First-principles data

* out-diffusion of Cl at Si-terminated C49-TiSi<sub>2</sub>(021), axes a < c < b, 1.2 Cl atoms/nm², from its most stable site up to 2.37 Å deep to that on the surface: BEEF-vdW on rescaled rev-vdW-DF2 geometries (remark: not checked against measurements; the real surface would probably be partly covered by its own adatoms; metastable, as a structure with a displaced host atom lies over 1 eV lower; the saddle leads to a state with a displaced host atom; not the effective barrier, as the route passes a lower minimum that would trap the atom) energy of the saddle point relative to the starting site, without zero-point energy 0.03 eV
* inward diffusion of P at the Si-terminated CoSi2(111) surface, 2.0 P atoms/nm², from its most stable site up to 2.58 Å deep to that 2.58 to 5.16 Å deep: rev-vdW-DF2 (remark: not checked against measurements; the thin clean slab is slightly more stable with its upper planes slid; metastable, as a structure with a displaced host atom lies over 1 eV lower; a whole plane shifted sideways, so it may depend on the slab's size; a lower minimum on the outer side makes the barrier from there higher; the saddle leads to a state with a displaced host atom; not the effective barrier, as the route passes a lower minimum that would trap the atom) energy of the saddle point relative to the starting site, without zero-point energy 0.60 eV
* outward N diffusion at CoSi(100) (Co/Si termination), θ_N = 5.1 nm⁻² (4 atoms/cell), least-bound atom, IS: lowest minimum at depth 2.15–4.3 Å, FS: lowest subsurface minimum at depth ≤ 2.15 Å, rest of the adlayer still adsorbed: BEEF-vdW on rescaled rev-vdW-DF2 geometries (remark: not checked against measurements; the saddle leads to a state with another adatom moved; not the effective barrier, as the route passes a lower minimum that would trap the atom) energy of the saddle point relative to the starting site, without zero-point energy 0.94 eV